W2TiMoSe8 (Pmm2), +2% biaxial strain in the (010) plane by GFN1-xTB (tight binding) -> volume 20 Å³/atom
SnHfSe₄ (Cmmm, no. 65) by MACE-MPA-0 (machine-learned potential) -> volume 27 Å³/atom
ordered WSe₁.₅Te₀.₅ (P3m1, no. 156), (0001) plane strained biaxially by -1% by PBE+D3(BJ) -> volume 21 Å³/atom
Sr2HfSnO6 (P4/mmm), at 6 GPa by PET-OMAD-S (machine-learned potential) -> volume 13 Å³/atom